Calculated properties

[DFT-PBE] MnBaF6 (R-3m): formation energy per atom = -3.03 eV/atom
[r2SCAN+rVV10] TaTiS4 (P2/m): formation energy per atom = -1.37 eV/atom
[DFT-r2SCAN] TiNaS2 (R-3m): formation energy per atom = -1.56 eV/atom
[DFT-r2SCAN] SiAs (R3m): formation energy per atom = -0.11 eV/atom
[r2SCAN+rVV10] Cu3ZnO6H6Cl2 (P-3m1): formation energy per atom = -1.06 eV/atom
[DFT-r2SCAN] Cs2KCu3F12 (C2/m): formation energy per atom = -2.21 eV/atom
[r2SCAN+rVV10] Y3LaP4 (C2/m): formation energy per atom = -1.85 eV/atom
[DFT-r2SCAN] C11b Cr2Al (I4/mmm), no spin: formation energy per atom = 0.04 eV/atom; vs experimental value: Cr2Al (C11, I4/mmm): formation enthalpy = -32.7 kJ/mol
[r2SCAN+D4] monoclinic CuF2 (P21/c): formation energy per atom = -1.83 eV/atom; vs experimental value: formation enthalpy = -539 kJ/mol (298 K)
[DFT-PBE] half-Heusler PtHfGe: formation energy per atom = -0.95 eV/atom
[r2SCAN+rVV10] Ge5As2Te8 (P-3m1): formation energy per atom = -0.01 eV/atom
[HSEsol] CuCs2SbBr6 (P3m1): formation energy per atom = -1.15 eV/atom